Computed values

LiYCl4 [C2/m]
functional: vdW-DF-cx
lowest optical phonon at the zone centre (negative if imaginary): 66.76 cm⁻¹

AgCuAl2 [Cm, #8]
functional: PBEsol
lowest optical phonon at the zone centre (negative if imaginary): 103.0 cm⁻¹
electron-phonon coupling constant λ: 0.385
electrons' mean free path at 300 K: 11.81 nm

Li2Ga2SeSTe2 [P1]
functional: HSE06
computed band gap: 2.87 eV

K2CdThTe3S [Pm, #6]
functional: HSE06
electron effective mass: 0.55 electron masses